Simulation summary

According to r²SCAN, substitutional Cl (Cl_Nb) in the off-centre configuration in niobium disilicide [#180] has a relaxation volume (243-site supercell) of 8.3 Å³, a distance from the defect atom to the nearest Si atom of 2.24 Å, a displacement of the Cl defect atom from the center of its site of 0.99 Å and a Bader charge of the Cl defect atom of -0.89 e.
At the HSE06 level, the fluorine–silicon complex (F_i–Si_Ga) in gallium nitride (ground-state configuration in each charge state) (remark: not checked against measurements) shows a relaxation volume (charge 0) of 2.1 Å³, a slope of the formation energy with tensile biaxial strain in the (001) plane (charge 0) of -38 meV/%, a slope of the formation energy with tensile strain under uniaxial stress along [100] (charge 0, minimum over orientations) of -19 meV/% and a slope of the formation energy with tensile strain under uniaxial stress along [100] (charge 0, maximum over orientations) of -10 meV/%.
According to r²SCAN, the vacancy–arsenic complex (v_O–As_Si) in quartz (silica) [#154] (ground-state configuration in each charge state) (remark: not checked against measurements) has a relaxation volume (charge 0) of -1.1 Å³.
At the PBEsol level, copper in an interstitial position in ordered Hf0.5Zr0.5O2 [#7] (ordered phase of the alloy, lowest-energy point on the hopping path) (remark: a rival form or path lies close; not checked against measurements) shows a relaxation volume (charge +1, Fermi level at the valence band top) of 8.3 Å³ and a relaxation volume (charge +1, Fermi level at the conduction band bottom) of 10.6 Å³.
At the HSE06 level, Ag on Hf's site in monoclinic HfO2 [P21/c] (in its lowest form at each charge) (remark: not checked against measurements) shows a relaxation volume (charge -2, Fermi level at the valence band top) of 7.2 Å³ and a relaxation volume (charge -2, Fermi level at the conduction band bottom) of 7.0 Å³.
At the DD-r2SCAN level, substitutional tin on the arsenic site in gallium arsenide (ground-state configuration in each charge state) shows a relaxation volume (charge -1, Fermi level at the valence band top) of 12.7 Å³, a relaxation volume (charge -1, Fermi level at the conduction band bottom) of -5.5 Å³, a slope of the formation energy with tensile biaxial strain in the (001) plane (charge -1, Fermi level at the valence band top) of -68 meV/% and a slope of the formation energy with tensile strain under uniaxial stress along [110] (charge -1, Fermi level at the valence band top) of -34 meV/%.
According to HSE06, interstitial Zn in wurtzite ZnO [P63mc] (in its lowest form at each charge) (remark: not checked against measurements) has a relaxation volume (charge +2, Fermi level at the valence band top) of 14.0 Å³, a relaxation volume (charge +2, Fermi level at the conduction band bottom) of 19.2 Å³, a slope of the formation energy with tensile biaxial strain in the (001) plane (charge +2, Fermi level at the valence band top) of -190 meV/% and a slope of the formation energy with tensile strain under uniaxial stress along [100] (charge +2, Fermi level at the valence band top) of -54 meV/%.
At the PBEsol level, substitutional vanadium on the tantalum site in theta-tantalum nitride [#187] (remark: not checked against measurements) shows a relaxation volume of -3.8 Å³, a slope of the formation energy with tensile biaxial strain in the (001) plane of 115 meV/% and a slope of the formation energy with tensile strain under uniaxial stress along [100] of 40 meV/%.
According to r²SCAN, interstitial C in Hf2Si [I4/mcm] has a relaxation volume (192-site supercell) of 10.0 Å³ and a distance from the defect atom to the nearest Hf atom of 2.08 Å.
According to DD-r2SCAN, substitutional chromium on the aluminum site in corundum (alumina) (ground-state configuration in each charge state) (remark: not checked against measurements) has a relaxation volume (charge 0) of 3.3 Å³.
At the r²SCAN level, the vacancy–arsenic complex (v_Si–As_Si) in CaF2-type nickel disilicide (lowest-energy structure on the migration pathway) (remark: not checked against measurements) shows a relaxation volume of -5.3 Å³.
At the r²SCAN level, P on C's site next to a vacancy of C in 4H-SiC [P63mc] (in its lowest form at each charge) (remark: not checked against measurements) shows a relaxation volume (charge -1, Fermi level at the valence band top) of 10.9 Å³, a relaxation volume (charge -1, Fermi level at the conduction band bottom) of 10.5 Å³, a slope of the formation energy with tensile biaxial strain in the (001) plane (charge -1, Fermi level at the valence band top) of -140 meV/%, a slope of the formation energy with tensile strain under uniaxial stress along [100] (charge -1, Fermi level at the valence band top, minimum over orientations) of -184 meV/% and a slope of the formation energy with tensile strain under uniaxial stress along [100] (charge -1, Fermi level at the valence band top, maximum over orientations) of 9 meV/%.